Computed values

With r2SCAN, we obtain for Ni<sub>7</sub>Pd<sub>2</sub>B<sub>8</sub> [C2/m, monoclinic] a B<sub>0</sub> of 257 GPa.
With r2SCAN, we obtain for Pd<sub>2</sub>Ga<sub>2</sub>Al [P-3m1, trigonal] a B<sub>0</sub> of 133 GPa.